DFT results

formula; symmetry; method; incompressibility [GPa]
TiRu3Al2; P-3m1; PBEsol; 226